Calculated properties

AcTaO4 (001) surface [P2/c]; r²SCAN+rVV10; surface energy γ: 1.04 J m-2
Sr3Al2Ge3O12 (100) surface [Ia-3d]; DFT (r2SCAN) (remark: may be polar); surface energy γ: 1.33 J m-2
Ni4TlPb4Bi8 (001) surface [Pm], no spin; DFT (r2SCAN); surface energy γ: 0.12 J m-2
Sc2Nb2N5H (30-1) surface [C2]; DFT (r2SCAN); surface energy γ: 1.24 J m-2
LaFe4P2 (221) surface [P42/mnm]; DFT (r2SCAN); surface energy γ: 1.37 J m-2
β-Li3N [P63/mmc], (10-10) surface; DFT (r2SCAN); surface energy γ: 0.67 J m-2
η2-CuAl (10-1) surface [C2/m]; DFT (r2SCAN); surface energy γ: 1.45 J m-2
MgRuAl2 [Fm-3m], (311) surface; DFT (r2SCAN) (remark: perhaps lowered by a distortion); surface energy γ: 1.09 J m-2
CuGa2O2(PO4) [C2/c], (110) surface; DFT (r2SCAN); surface energy γ: 0.77 J m-2
BaScSi3 (21-30) surface [P6/mmm]; r²SCAN+rVV10 (remark: perhaps lowered by a distortion); surface energy γ: 0.78 J m-2
TaCoSi [Pnma], (012) surface, no spin; DFT (r2SCAN); surface energy γ: 3.03 J m-2
Sr3Ge2Te6 (10-14) surface [R-3c]; DFT (r2SCAN); surface energy γ: 0.28 J m-2